With r2SCAN+D4, we obtain for LuSCl [Pbcn, orthorhombic] a calculated E_gap of 3.2 eV. Calculations on Ta2Be3B [Pmm2, orthorhombic] with DFT (r2SCAN) yield a calculated E_gap of 0.0 eV. With DFT (r2SCAN), we obtain for ScSn4 [Cmmm, orthorhombic] a calculated E_gap of 0.0 eV. Calculations on NaLi2NbSe4 [C2] with r2SCAN+rVV10 yield a calculated E_gap of 1.6 eV.